Simulation summary

* Al2CoCrPt2Ti2 (P4mm): PBEsol+DMFT max. long-lived d moment (PM state) 0.566 Bohr magnetons, instantaneous d-shell moment (maximum over sites) 1.889 Bohr magnetons, quasiparticle mass enhancement 1/Z 1.522
* NbS (P4/nmm): PBEsol+DMFT max. long-lived d moment (PM state) 0.118 Bohr magnetons, instantaneous d-shell moment (maximum over sites) 1.668 Bohr magnetons, quasiparticle mass enhancement 1/Z 1.124
* Al2C2Cr3Nb (P3m1): PBEsol+DMFT max. long-lived d moment (PM state) 0.482 Bohr magnetons, instantaneous d-shell moment (maximum over sites) 1.978 Bohr magnetons, quasiparticle mass enhancement 1/Z 1.348
* CdO10V4 (Amm2): PBEsol+DMFT max. long-lived d moment (PM state) 1.021 Bohr magnetons, instantaneous d-shell moment (maximum over sites) 1.622 Bohr magnetons
* C12H36Br2P4Tc (I-42m), at 1 GPa: PBEsol+DMFT max. long-lived d moment (PM state) 0.926 Bohr magnetons, instantaneous d-shell moment (maximum over sites) 1.593 Bohr magnetons
* Co4Ni3Cu (P2/m), on the lattice of Co4Ni3Ag: PBEsol+DMFT max. long-lived d moment (PM state) 1.211 Bohr magnetons, instantaneous d-shell moment (maximum over sites) 1.732 Bohr magnetons, quasiparticle mass enhancement 1/Z 2.834
* Hf2TiFe4Ge4 (Immm): PBEsol+DMFT max. long-lived d moment (PM state) 0.592 Bohr magnetons, instantaneous d-shell moment (maximum over sites) 1.826 Bohr magnetons, quasiparticle mass enhancement 1/Z 1.621
* TiAuTl2 (P4/mmm): PBEsol+DMFT max. long-lived d moment (PM state) 0.346 Bohr magnetons, instantaneous d-shell moment (maximum over sites) 1.740 Bohr magnetons, quasiparticle mass enhancement 1/Z 1.308
* FeMnNi5Pt (Amm2), +3% strain along [100], no Poisson relaxation: PBEsol+DMFT max. long-lived d moment (PM state) 3.602 Bohr magnetons, instantaneous d-shell moment (maximum over sites) 3.753 Bohr magnetons
* Hf2ZrVN4 (Pmmm): PBEsol+DMFT max. long-lived d moment (PM state) 2.183 Bohr magnetons, instantaneous d-shell moment (maximum over sites) 2.552 Bohr magnetons
* CrMn8VZr6 (I4/mmm): PBEsol+DMFT max. long-lived d moment (PM state) 0.500 Bohr magnetons, instantaneous d-shell moment (maximum over sites) 2.123 Bohr magnetons, quasiparticle mass enhancement 1/Z 1.503
* FeSi2Ti2 (Immm), +3% shear, axes [001] and [010]: PBEsol+DMFT max. long-lived d moment (PM state) 0.335 Bohr magnetons, instantaneous d-shell moment (maximum over sites) 1.749 Bohr magnetons, quasiparticle mass enhancement 1/Z 1.314
* Al2Fe3 (Fdd2), under biaxial strain of -2.4% in the (010) plane: PBEsol+DMFT max. long-lived d moment (PM state) 1.101 Bohr magnetons, instantaneous d-shell moment (maximum over sites) 2.010 Bohr magnetons, quasiparticle mass enhancement 1/Z 2.500
* NbS3Se3W2 (P3m1): PBEsol+DMFT max. long-lived d moment (PM state) 0.220 Bohr magnetons, instantaneous d-shell moment (maximum over sites) 1.700 Bohr magnetons, quasiparticle mass enhancement 1/Z 1.125
* As2Pd4Sb2Zr3 (I-42m): PBEsol+DMFT max. long-lived d moment (PM state) 0.000 Bohr magnetons, instantaneous d-shell moment (maximum over sites) 0.806 Bohr magnetons
* CsCuF3 (P4/mbm): PBEsol+DMFT max. long-lived d moment (PM state) 0.965 Bohr magnetons, instantaneous d-shell moment (maximum over sites) 0.987 Bohr magnetons
* O2Sn2Ti5V (Amm2), under an applied pressure of 9 GPa: PBEsol+DMFT max. long-lived d moment (PM state) 0.452 Bohr magnetons, instantaneous d-shell moment (maximum over sites) 1.945 Bohr magnetons, quasiparticle mass enhancement 1/Z 1.326
* MoS8TaVZr (Pmm2): PBEsol+DMFT max. long-lived d moment (PM state) 0.826 Bohr magnetons, instantaneous d-shell moment (maximum over sites) 1.887 Bohr magnetons, quasiparticle mass enhancement 1/Z 1.653
* CoAuInSb (Pm), Pm order with 50% unlike pairs: PBEsol+DMFT max. long-lived d moment (PM state) 0.256 Bohr magnetons, instantaneous d-shell moment (maximum over sites) 1.408 Bohr magnetons, quasiparticle mass enhancement 1/Z 1.396
* FeCo2Pt (P4/mmm): PBEsol+DMFT max. long-lived d moment (PM state) 2.283 Bohr magnetons, instantaneous d-shell moment (maximum over sites) 2.628 Bohr magnetons
* MoAu4 (C2/m), +2% biaxial strain in the (010) plane, other dimensions held: PBEsol+DMFT max. long-lived d moment (PM state) 1.852 Bohr magnetons, instantaneous d-shell moment (maximum over sites) 2.555 Bohr magnetons
* L12 TiCo3 (Pm-3m), +1.5% biaxial strain in the (110) plane: PBEsol+DMFT max. long-lived d moment (PM state) 0.373 Bohr magnetons, instantaneous d-shell moment (maximum over sites) 1.615 Bohr magnetons, quasiparticle mass enhancement 1/Z 1.670
* Co4Fe4Ga4NbTa3 (P-43m), under an applied pressure of 2 GPa: PBEsol+DMFT max. long-lived d moment (PM state) 0.554 Bohr magnetons, instantaneous d-shell moment (maximum over sites) 1.740 Bohr magnetons, quasiparticle mass enhancement 1/Z 1.814
* Cr3MnSe8 (R-3m): PBEsol+DMFT max. long-lived d moment (PM state) 3.061 Bohr magnetons, instantaneous d-shell moment (maximum over sites) 3.312 Bohr magnetons